Computed values

Crystal, Symmetry, System, Functional, Result, observed
RbCaAt3, #194, -, r2SCAN+D3(BJ)-ATM, hole mass (harmonic mean over directions) 0.834 m_e, -
cubic zinc selenide, -, pressure: 2 GPa, HSE06, theoretical band gap 2.50 eV, ZnSe (F-43m): band gap = 2.7 eV (p-type)